Computed values

compound	case	functional	remark	quadrupole coupling C_Q of ¹⁷O [MHz]	field-gradient asymmetry η
amorphous-phase InGaZnO4	O atom (bonded to 1 In, 1 Ga and 2 Zn; 2.86 Å from the defect) at an O vacancy holding one H (charge +1; as H on metal; the missing O was bonded to 1 In, 1 Ga and 2 Zn; nearest metals Ga at 2.0 Å, Zn at 2.2 Å, Zn at 2.4 Å, In at 3.0 Å and Ga at 3.1 Å)	DFT-r2SCAN	such values missed their lab check; a learned potential made the glass	3.12	0.62